Substitutional osmium on the silicon site in quartz (SiO$_{2}$) (space group P3$_{2}$21, trigonal) (total magnetic moment 2 μB for q = 0 and 3 μB for q = -1, metastable configuration at q = 0) was studied in HISS (remark: a lower electronic state was found; such values missed their lab check), where its emission FWHM at 0 K for electron capture in charge state 0 equals 0.65 eV and its emission FWHM at 0 K for hole capture in charge state -1 equals 0.65 eV.

Within ωB97X-D3(BJ), gaseous InO(OH) (name: hydroxooxoindium) is found to have a stockholder (Hirshfeld) charge on In of 0.78 e, a partial charge (Hirshfeld) of the lone O on central In of -0.54 e and a hydroxo ligand Hirshfeld charge q(OH) of -0.24 e.

the L12 Al3Sc(111) / 11 atomic planes of Ta-terminated rock-salt TaN(111) / L12 Al3Sc(111) junction (stacking sequence from the bottom, 4:13:4 surface-cell match, coherency strain at most 2.1%, relative azimuthal rotation of close-packed rows between neighbours 14° then 14°, twin relationship between the leads) was studied in r2SCAN + Landauer transport (remark: this method missed its lab check on sharp joins of pure metals; an idealized interface), where its area-normalized resistance equals 4.42 fΩ m², its mean reflection coefficient for electrons equals 70.4 % and its conductance per area from the Landauer formula equals 0.1591 ×10¹⁵ S/m².

Within rev-vdW-DF2//r2SCAN+rVV10, trimethoxy(propyl)silane adsorbed on clean TiSi$_{2}$(001) with the C54 structure (in-plane cell area 1.57 nm²) (remark: not checked against measurements; a lower, reacted state exists; includes a rearrangement of the surface; the slab has a lower form) is found to have an adsorption energy for molecular (undissociated) adsorption, negative if favorable of -1.99 eV.